Calculated properties

N at the Σ3(110) twist GB in bcc Mo, interstitial, 2.37 solute atoms per nm² | r²SCAN | shortest N-Mo distance 2.02 Å | Bader charge of the N solute -1.55 e | expansion normal to the boundary, relative to the clean one 0.11 Å